Calculated properties

| Formula | Symmetry | Functional | Unit cell dimension a [Å] | Lattice parameter b [Å] | c [Å] | Cell angle beta (conventional cell) [deg] |
|---|---|---|---|---|---|---|
| monoclinic Pt5 S1 Se7 Te2 | Cm | PBE+D3(BJ) | 20.64 | 3.812 | 8.235 | 108.2 |